Simulation summary

r2SCAN+rVV10 predicts that a slab model of the antipolar orthorhombic Pbca HfO2 (001) surface (free-standing, 6 cation layers) (planes indexed in a 10.0 × 5.2 × 5.0 Å lattice, bare surfaces, 2 lanthanum replacing hafnium and 1 oxygen vacancy per 52 Å² cell, dopants in the middle of the film) (remark: not checked against measurements) has a mean effective coordination number of La of 5.15, a mean bond length of La of 2.337 Å, a mean Bader charge of La of 2.12 e, a shortest distance from La to La of 3.53 Å, a shortest distance from La to O vacancy of 2.20 Å and a mean change in the bond vectors far from the dopants of 0.06 Å.

r2SCAN+rVV10 gives a slab model of the monoclinic Hf0.5Zr0.5O2 (001) surface (P21/c, free-standing, 6 cation layers) (Hf and Zr in alternate planes, 2×1 cell, bare, doped with 1 La for Hf and 1 F for O per 53 Å² cell, dopants in the middle layers) (remark: not checked against measurements) a mean effective coordination number of La of 7.2, a mean bond length of La of 2.403 Å, a mean Bader charge of La of 2.17 e, a mean number of cations bound to F of 3, a mean bond length of F of 2.280 Å and a mean Bader charge of F of -0.81 e.

r2SCAN+rVV10 predicts that a freestanding anatase-phase (I41/amd) TiO2 nanosheet with (101) faces and 6 cation layers (2×1 cell, bare, 1 La_Ti + 1 H_i per 39 Å² cell, dopants in the second cation layer) (remark: not checked against measurements) has a mean effective coordination number of La of 5.8, a mean bond length of La of 2.339 Å, a mean Bader charge of La of 2.20 e, a shortest distance from La to H of 2.84 Å and a mean change in the bond vectors far from the dopants of 0.03 Å.